C16H22Br6F2N2Sn (P-1) by r²SCAN+rVV10 => ⟨V_Bader⟩(N) 10.0 Å^3, ⟨V_Bader⟩(H) 5.8 Å^3, ⟨V_Bader⟩(Sn) 14.5 Å^3, ⟨V_Bader⟩(C) 10.0 Å^3, ⟨V_Bader⟩(Br) 38.4 Å^3, ⟨V_Bader⟩(F) 16.3 Å^3
CePt2Zn (P6_3/mmc, hexagonal) by r2SCAN => ⟨V_Bader⟩(Ce) 19.2 Å^3, ⟨V_Bader⟩(Pt) 22.6 Å^3, ⟨V_Bader⟩(Zn) 13.6 Å^3
Tm3Ni7B2 (P6_3/mmc, hexagonal) by r2SCAN => ⟨V_Bader⟩(Tm) 14.2 Å^3, ⟨V_Bader⟩(Ni) 13.3 Å^3, ⟨V_Bader⟩(B) 8.0 Å^3
MgIr (Pm-3m, cubic) by r2SCAN => ⟨V_Bader⟩(Mg) 4.8 Å^3, ⟨V_Bader⟩(Ir) 24.7 Å^3
LaNi2Al5 (Immm, orthorhombic) by r2SCAN => ⟨V_Bader⟩(La) 22.4 Å^3, ⟨V_Bader⟩(Ni) 28.6 Å^3, ⟨V_Bader⟩(Al) 11.3 Å^3
NdRu4B4 (I4_1/acd, tetragonal) by r2SCAN => ⟨V_Bader⟩(Nd) 16.1 Å^3, ⟨V_Bader⟩(Ru) 14.6 Å^3, ⟨V_Bader⟩(B) 8.0 Å^3
MgIr5 (R32, rhombohedral) by r2SCAN => ⟨V_Bader⟩(Mg) 4.6 Å^3, ⟨V_Bader⟩(Ir) 16.3 Å^3
TiMoGe (Pmmn, orthorhombic) by r2SCAN => ⟨V_Bader⟩(Ti) 11.2 Å^3, ⟨V_Bader⟩(Mo) 15.9 Å^3, ⟨V_Bader⟩(Ge) 20.4 Å^3
Ti5ZnBi3 (P6_3/mcm, hexagonal) by r2SCAN => ⟨V_Bader⟩(Ti) 12.7 Å^3, ⟨V_Bader⟩(Zn) 18.5 Å^3, ⟨V_Bader⟩(Bi) 29.4 Å^3
Sc2ZrZn6 (P6/mmm) by r2SCAN => ⟨V_Bader⟩(Sc) 11.9 Å^3, ⟨V_Bader⟩(Zr) 15.9 Å^3, ⟨V_Bader⟩(Zn) 19.0 Å^3
ordered BiSeI0.5Br0.5 (P3m1, trigonal) by r²SCAN+rVV10 => ⟨V_Bader⟩(Bi) 24.2 Å^3, ⟨V_Bader⟩(Se) 35.2 Å^3, ⟨V_Bader⟩(I) 43.4 Å^3, ⟨V_Bader⟩(Br) 36.5 Å^3
La3PdC (C2/m) by r2SCAN => ⟨V_Bader⟩(La) 27.6 Å^3, ⟨V_Bader⟩(Pd) 31.1 Å^3, ⟨V_Bader⟩(C) 19.0 Å^3